At the PBEsol level, Mg₂Hg₂Te₃Se (space group Fmm2) shows a volume per atom of 32.2 Å³ per atom.